PBEsol predicts that O₉Sr₃Ti₂Zr in P-3m1, #164 (+2.4% biaxial strain in the (0001) plane) has a lowest optical phonon frequency at Γ (imaginary shown as negative) of -101.4 1/cm, a ⟨ε_∞⟩ of 5.689, an orientationally averaged refractive index in the long-wavelength limit of 2.385 and a birefringence Δn (n_e − n_o) of -0.036. PBEsol gives GeSi₂Sn in Cm, #8 (-1.5% uniaxial strain along [010]) (remark: without LO-TO splitting) a maximum zone-center phonon frequency (no LO-TO splitting) of 434 1/cm.